bare C54-TiSi2(001), surface Ti atom (bonded to 8 Si, and to Cl of the adsorbate; 0.1 Å above the adsorbate-free surface's top heavy atom) beside intact adsorbed HfCl4, coverage 0.64 per nm² by r²SCAN+rVV10 (remark: the thin slab distorts; the surface is metastable, as it has a lower form; partly dissociated, with a bond stretched by over 18%) → min. Ti-Si bond distance 2.59 Å, longest Ti–Si bond length 2.90 Å, Ti–Cl bond length to the adsorbate 2.59 Å